First-principles data

crystal	symmetry	theory	refractive index	birefringence
La4O4Se3	Amm2	r2SCAN, of the electrons alone, at long wavelengths	2.669	1.087